DFT results

Task: estimate the HSE06 on r2SCAN geometries result for an O atom (bonded to 2 Ga and 1 Zn; 2.98 Å from the defect) at interstitial H (charge -1; as H on metal; nearest metals Zn at 1.6 Å, Ga at 2.6 Å, Ga at 2.7 Å, Ga at 3.1 Å and Ga at 3.1 Å) in amorphous oxide with a metal composition of In:Ga:Zn = 2:3:1 (remark: such values missed their lab check; a learned potential made the glass; usually not the lowest form at this charge).
Answer: quadrupole coupling C_Q of ¹⁷O -4.08 MHz

Q: What does r2SCAN give for interstitial H in amorphous In-Ga-Zn oxide (In:Ga:Zn = 5:1:6) (charge 0, with H bonded to Zn at 1.77 Å, Zn at 1.78 Å, Zn at 1.80 Å, and 2.40 Å from the nearest O) (remark: a learned potential made the glass)?
A: The Bader charge of H is -0.30 e.

Q: What does LAK on r2SCAN geometries give for an In atom (bonded to 6 O at 2.08 to 2.49 Å) in melt-quenched amorphous InGaZnO$_{4}$ (quench rate 270 K/ps) (quenched sample no. 4, free of defects) (remark: such values missed their lab check, which had only other elements; a learned potential made the glass)?
A: The quadrupole coupling C_Q of ¹¹⁵In is -197 MHz.

Q: What does DD-r2SCAN give for Al$_\text{Si}$–V$_\text{Si}$ in diamond cubic elemental silicon (Fd$\bar{3}$m, cubic) (net magnetization 0 μB (q = +1), 1 μB (q = 0)) (remark: such barriers missed their lab check, and real ones can be far lower)?
A: The Marcus capture barrier (electron capture at charge +1) is 2.40 eV, the classical capture barrier from the configuration-coordinate curves (hole capture at charge 0) is 0.28 eV and the Marcus capture barrier (hole capture at charge 0) is 0.03 eV.

Q: What does r2SCAN+rVV10 give for the reaction O(surface) + 2 HCl(g) → 2 Cl(surface) + H2O(g) on rearranged form of bare monoclinic HfO2(001), after replacing 5.7 O per nm² by 2 Cl each (1.05 nm² cell) (remark: not checked against measurements; a rebuilt layer, which a real surface needn't reach)?
A: The mean reaction energy (from zero up to this coverage) is -1.39 eV and the mean reaction energy (from 2.8 per nm² up to this coverage) is -0.79 eV.

Q: What does DD-r2SCAN give for the V$_\text{Zr}$ defect in ordered Hf$_{0.5}$Zr$_{0.5}$O$_{2}$ (Pc, monoclinic) (total magnetic moment 0 μB for q = -2 and 1 μB for q = -3, metastable configuration at q = -2) (remark: one charge is never the lowest (negative U))?
A: The mass-weighted displacement ΔQ between the charge states (-2/-3) is 5.00 amu^½ Å and the largest displacement of an atom between the charge states (-2/-3) is 0.54 Å.

Q: What does RPBE on r2SCAN geometries give for Mn substituting for Ni at the (110) antiphase boundary in nickel monoaluminide (NiAl) (Pm$\bar{3}$m, cubic) (1/2[1$\bar{1}$1] shift, after a sideways translation away from the ideal geometry) (remark: not checked against measurements)?
A: The segregation energy (on the site nearest the fault plane, negative if bound) is -0.152 eV.

Q: What does r2SCAN+rVV10 give for wurtzite AlN with Be on 4.17% of the cation sites and Sn on 4.17% of the cation sites (stress-free, one quasi-random Al44Be2Sn2N48 cell) (remark: this method missed its lab check)?
A: The electromechanical coupling kt² is 6.6 %.

Task: estimate the r2SCAN result for Co on B's site in zinc-blende BP (F-43m) (charge +1, 1 unpaired electron) (remark: rough, as its spin state depends on the k-points).
Answer: on-site force constant of Co (softest direction) 18.9 eV/Å², on-site force constant of Co (intermediate direction) 18.9 eV/Å² and on-site force constant of Co (stiffest direction) 24.1 eV/Å²

Task: estimate the transition-state theory on RPBE//r2SCAN+rVV10 result for the reaction O-GaMe2* + NH3 → O-GaMe(NH2)* + CH4 (co-reactant's ligand exchange; following O-H* + GaMe3 → O-GaMe2* + CH4; the grafted Ga is bonded to one O and one OH of the surface) on α-cristobalite SiO2(101) with 4.9 single silanols per nm² (1.63 nm² cell) (remark: r2SCAN+rVV10 missed its lab check on barriers).
Answer: log10 of the rate of crossing the barrier in s⁻¹ (from the gas at 1 Torr, per free site, 200 °C) -5.5, log10 of the rate of crossing the barrier in s⁻¹ (from the gas at 1 Torr, per free site, 300 °C) -4.3, log10 of the rate of crossing the barrier in s⁻¹ (from the gas at 1 Torr, per free site, 400 °C) -3.4, log10 of the rate constant of crossing the barrier in s⁻¹ (from the adsorbed state, 100 °C) -6.4, log10 of the rate constant of crossing the barrier in s⁻¹ (from the adsorbed state, 200 °C) -2.7 and log10 of the rate constant of crossing the barrier in s⁻¹ (from the adsorbed state, 300 °C) -0.3

Task: estimate the r2SCAN result for a Zn atom (neighbours O at 1.90, 1.92, 1.93 and 2.14 Å; nearest metal Zn at 2.84 Å; 2.73 Å from the defect) at interstitial H (charge +1; as a hydroxyl; nearest metals Ga at 2.5 Å, Zn at 2.7 Å, In at 2.8 Å, Ga at 3.4 Å and Ga at 3.4 Å) in amorphous In-Ga-Zn oxide (In:Ga:Zn = 1:3:2) (remark: not checked against measurements; a learned potential made the glass; without the cell's charged background, about 0.2 eV higher per unit of positive charge; with the core hole its sign may differ).
Answer: initial-state Zn 1s binding-energy shift (relative to its element's mean in the defect-free film) 0.36 eV and initial-state Zn 1s binding-energy shift (relative to the same atom without the defect) 0.59 eV

Q: What does HSE06 on r2SCAN geometries give for an O atom (bonded to 2 In and 1 Ga; 2.76 Å from the defect) at interstitial H (charge +1; as a hydroxyl; nearest metals Zn at 2.2 Å, Ga at 2.5 Å, In at 2.7 Å, In at 2.7 Å and In at 2.7 Å) in amorphous oxide with a metal composition of In:Ga:Zn = 5:1:3 (remark: such values missed their lab check; a learned potential made the glass; the structure isn't a minimum in HSE06)?
A: The quadrupole coupling C_Q of ¹⁷O is 5.70 MHz.

Q: What does PBEsol give for pseudomorphic Al on W(110) (remark: the same calculation in r2SCAN+rVV10 missed its lab check on wetting)?
A: The energy per atom to add monolayer 1 from the unstrained bulk metal (negative if it wets) is -0.89 eV, the energy per atom to add monolayer 2 from the unstrained bulk metal is -0.16 eV, the energy per atom to add monolayer 3 from the unstrained bulk metal is 0.06 eV, the change in surface energy from the first monolayer, against the bulk metal is -2.02 J/m², the binding energy per atom of the first monolayer against free atoms (positive if bound) is 4.70 eV and the energy per atom to bury the first monolayer under the substrate's top layer is 1.06 eV.

Q: What does r2SCAN give for diffusion of oxygen-site chlorine via oxygen vacancies in alpha-aluminum(III) oxide (path: the lowest for long-range travel, charge +3) (remark: a rival form or path lies close; the pair may not be bound; not checked against measurements)?
A: The lowest principal value of the saddle's elastic dipole less the ground state's orientation average (positive if it expands the crystal) is -5.1 eV, the middle principal value of the saddle's elastic dipole less the ground state's orientation average (positive if it expands the crystal) is 13.2 eV and the highest principal value of the saddle's elastic dipole less the ground state's orientation average (positive if it expands the crystal) is 14.5 eV.

Task: estimate the r2SCAN-D4/SMD//B3LYP-D4 result for the oxidation of the Ge–Ge bond in the germanium cluster model GeHF$_{2}$–GeH$_{3}$ by HO$_{2}$⁻ in aqueous solution (1 M etchant, +3 explicit H2O, multi-step oxidation) (remark: this method missed its lab check; no saddle was found, so a constrained structure stands in for it; in ωB97M-V/SMD it lies below a neighboring minimum, so is no barrier from that side).
Answer: Gibbs energy of the first transition state relative to the separated reactants (Ge-O forms, 25 °C) 18.9 kJ/mol

Q: What does PBE0-D3(BJ) on r2SCAN+rVV10 geometries give for the reaction Si-F + H2 → Si-H + HF of one molecule with one Si-F bond in 7 at.% F-doped silica glass (SiOF) modeled as Si$_{36}$F$_{8}$O$_{68}$ (F bound to 1 Si is displaced from Si with 1 F and 3 O ligands, at a single representative 1.59 Å bond) (remark: the same calculation in r2SCAN+rVV10 missed its lab check on reaction energies; the glass is a bond-switching model)?
A: The reaction energy (from the free gas and the empty glass, with the by-product removed to the gas, negative if favourable) is 1.30 eV.

Q: What does r2SCAN+rVV10 give for the 4-cation-layer free-standing (0001) slab of hexagonal wurtzite ZnO (P63mc) (2×2 supercell, 2 OH⁻ adsorbed on the positive surface and as many H⁺ on the negative surface per 36 Å² cell) (remark: not checked against measurements)?
A: The change from the bulk in the spacing between cation layers 1 and 2 (counted from the polarization's positive face) is 0.9 %, the change from the bulk in the spacing between cation layers 2 and 3 (counted from the polarization's positive face) is 0.0 % and the change from the bulk in the spacing between cation layers 3 and 4 (counted from the polarization's positive face) is 0.5 %.

Task: estimate the r2SCAN+rVV10//rev-vdW-DF2 result for MoO$_{2}$Br$_{2}$(ads) → MoO$_{2}$Br(ads) + Br(ads) on Mo(110) at an O precoverage of 6.2 nm⁻² (periodic surface cell of 1.12 square nanometres) (remark: the same calculation in rev-vdW-DF2 missed its lab check on clean surfaces' barriers; the layer rearranges into a higher form than its reference, and a lower one may exist; it may split as it lands).
Answer: activation barrier from the adsorbed reactant 0.37 eV

Q: What does RPBE on r2SCAN+rVV10 geometries give for h-BN monolayer, free-standing, with a 21.8° tilt grain boundary of 5- and 7-membered rings with like-atom N-N bonds, and one Zn atom (remark: the same calculation in r2SCAN+rVV10 missed its lab check)?
A: The binding energy (at its deepest site, against the free atom, positive if bound) is -0.12 eV, the energy relative to the free atom (at the transition state for passing through) is 3.27 eV, the energy relative to an adatom on the pristine sheet (at its deepest site) is 0.02 eV and the energy relative to an adatom on the pristine sheet (at the transition state for passing through) is 3.17 eV.

Q: What does LAK give for molybdenum nickel boride (Mo$_{2}$NiB$_{2}$) (Immm, orthorhombic) (r²SCAN geometry, a < b < c setting)?
A: The product ρλ of resistivity and mean free path (constant mean free path, along a) is 17.2 ×10⁻¹⁶ Ω m², the product ρλ of resistivity and mean free path (constant mean free path, along b) is 16.1 ×10⁻¹⁶ Ω m², the product ρλ of resistivity and mean free path (constant mean free path, along c) is 18.0 ×10⁻¹⁶ Ω m² and the product ρλ of resistivity and mean free path (constant mean free path, from the conductivity's mean over directions) is 17.1 ×10⁻¹⁶ Ω m².

Q: What does RPBE ΔSCF on r2SCAN+rVV10 geometries give for a surface Ru atom (bonded to O and 9 Ru, and to Si of the adsorbate; 1.2 Å below the adsorbate-free surface's top heavy atom; one of 2 alike) beside reacted Si2Cl6 (split into Cl4Si2 (on O and Ru) and 2 × Cl (on Ru)) on Ru(0001) with a quarter monolayer of atomic oxygen adsorbed at hcp hollows in a (2×2) arrangement (surface coverage 0.99 nm⁻²) (remark: its lab check passed, but had no case like this; other products may be lower)?
A: The core-level Ru 3d5/2 binding energy (from the Fermi level, calibrated to one measured line) is 279.76 eV and the core-level Ru 3d5/2 binding-energy shift (relative to the substrate's own line) is -0.23 eV.

Task: estimate the r2SCAN + SOC result for KAu4Sn6 (Fddd) (r2SCAN structure, axes a < b < c).
Answer: mean Fermi velocity 6.13 ×10⁵ m/s

Q: What does LDA give for wurtzite GaN containing 4.17 at.% yttrium relative to total cations (stress-free, Ga$_{46}$Y$_{2}$N$_{48}$ SQS supercell, one configuration) (remark: not checked against measurements)?
A: The lattice constant a is 3.177 Å and the lattice constant c is 5.163 Å.

Task: estimate the PW6B95-D3(BJ)//ωB97X-D3(BJ) result for the reactant complex of the gas-phase abstraction Ru(chd)(CO)3 + Cl → Ru(cyclo[CH2CHCHCHCHCH])(CO)3 + HCl (doublet; chd: 1,3-cyclohexadiene) (remark: not checked against measurements).
Answer: enthalpy at 298 K relative to the separated reactants -143.6 kJ/mol

Q: What does RPBE-D3//r2SCAN+rVV10 give for aniline adsorbed on Si0.5Ge0.5(100)-(2×1), with one H on each dimer atom (coverage 0.82 × 10¹⁴ cm⁻², molecular state) (remark: not checked against measurements; one random arrangement of the alloy)?
A: The adsorption energy (negative if bound) is -0.41 eV.

Task: estimate the r2SCAN + SOC result for La3Ni4Si4 (Immm) (r2SCAN structure, axes a < b < c).
Answer: product ρλ of resistivity and mean free path (constant mean free path, along a) 12.6 ×10⁻¹⁶ Ω m², product ρλ of resistivity and mean free path (constant mean free path, along b) 15.1 ×10⁻¹⁶ Ω m², product ρλ of resistivity and mean free path (constant mean free path, along c) 24.6 ×10⁻¹⁶ Ω m² and product ρλ of resistivity and mean free path (constant mean free path, from the conductivity's mean over directions) 16.1 ×10⁻¹⁶ Ω m²

Q: What does r2SCAN+rVV10 on rescaled rev-vdW-DF2 geometries give for the Si-terminated tetragonal WSi$_{2}$(112) surface with one Si atom at 4.4 Å depth replaced by O (O displaced from the lattice site after relaxation) (remark: the same calculation in rev-vdW-DF2 missed its lab check on pure metals)?
A: The substitution energy (O taken from gaseous H2O minus H2, Si returned to solid Si) is 3.55 eV.

Task: estimate the rev-vdW-DF2 result for CH3NH2 adsorbed on N/Ti-terminated TiN(100).
Answer: shortest bond from adsorbate N to surface Ti 2.29 Å, C-H bond length within the adsorbate 1.10 Å, C-N bond length within the adsorbate 1.48 Å and N-H bond length within the adsorbate 1.02 Å

Task: estimate the r2SCAN+rVV10 result for the reaction NH3(g) → NH2* + H* (dissociative adsorption; NH2 goes to the Al rest atom and H to the Al adatom) at an adatom and the nearest rest atom (bare Al and bare Al) on AlN(0001)-2x2 (clean, with Al adatoms) (computational cell spanning 1.00 nm^2).
Answer: change in the cell's outward dipole (at the transition state, from the surface before the step) 0.14 e Å, Hirshfeld charge of the reacting N atom (at the transition state) -0.27 e, Hirshfeld charge of the reacting H atom (at the transition state) -0.03 e and change in the cell's outward dipole (with the products adsorbed, from the surface before the step) 0.08 e Å

Task: estimate the r2SCAN+rVV10 with HSE06 band edges result for the Cu$_\text{W}$ defect in 2H-tungsten(IV) sulfide (P6$_{3}$/mmc, hexagonal) (chemical potentials referenced to the elemental phases) (remark: not checked against measurements).
Answer: formation energy with Fermi level in mid gap 5.51 eV and most stable charge with Fermi level in mid gap -1 e

Q: What does LAK on r2SCAN geometries give for a Zn atom (neighbours O at 1.86, 1.86 and 1.98 Å; nearest metal Zn at 3.01 Å; 2.18 Å from the defect) at an O vacancy (charge +1; the missing O was bonded to 2 In, 1 Ga and 1 Zn; nearest metals In at 1.9 Å, Zn at 2.2 Å, Ga at 2.3 Å, In at 2.8 Å and Zn at 3.7 Å) in amorphous oxide with a metal composition of In:Ga:Zn = 2:1:3 (remark: not checked against measurements; a learned potential made the glass; the isotropic part lacks core polarization; this form is never the stable one in HSE06)?
A: The isotropic ⁶⁷Zn hyperfine coupling is -4.5 MHz, the principal ⁶⁷Zn hyperfine value (smallest in size) is 4.2 MHz, the principal ⁶⁷Zn hyperfine value (middle in size) is -7.1 MHz and the principal ⁶⁷Zn hyperfine value (largest in size) is -10.5 MHz.

Task: estimate the DD-RSH-CAM result for W on C's site in C (Fd-3m).
Answer: emission width at 300 K (electron capture at charge +1) 0.33 eV